Calculated properties

At the r²SCAN on HSE06 geometries level, Cl_N in wurtzite AlN [P63mc] (charge -1, spin 1/2, about Cs symmetry, nucleus: Cl with 4 Al at 2.10 to 2.36 Å, part of the defect, 2.31 Å from the atom with the most spin) (remark: the sign means little, as η is near 1) shows a ³⁵Cl quadrupole coupling constant of -1.17 MHz.